{"formula": "Ir2FeAl", "sg": "P4/mmm", "xc": "r2SCAN", "computed VBM–CBM gap [eV]": 0.00}
{"formula": "NaAlSi2S6", "sg": "Cc", "xc": "r2SCAN", "crystal density [g/cm³]": 2.11, "E_coh [eV/atom]": 4.21}
{"formula": "PbLaO2Br", "sg": "Cmcm", "xc": "HSE06", "computed smallest valence-to-conduction band separation at the same k-point [eV]": 4.53, "crystal density [g/cm³]": 7.00, "energy above the lowest-energy combination of other phases [meV atom⁻¹]": 26}
{"formula": "TiFeOsSi", "sg": "P4/nmm", "xc": "r2SCAN", "net magnetization [μ_B/atom]": 0.00}
{"formula": "HfTiC2", "sg": "R-3m", "xc": "PBEsol", "thermal pressure coefficient at 300 K (PBEsol) [MPa/K]": 4.39, "absolute value of the mean linear thermal expansion coefficient at 300 K (PBEsol) [ppm/°C]": 5.9}
{"formula": "NaCa2ReO6", "sg": "R-3", "xc": "r2SCAN", "crystal density [g/cm³]": 5.02, "energy above the lowest-energy combination of other phases [meV atom⁻¹]": 44, "E_coh [eV/atom]": 5.46}
{"formula": "MgMn2As2", "sg": "P-3m1", "xc": "HSE06", "computed smallest valence-to-conduction band separation at the same k-point [eV]": 1.84}
{"formula": "ZrV2O7", "sg": "R-3m", "xc": "HSE06", "average volume per atom [Å³ per atom]": 19.6}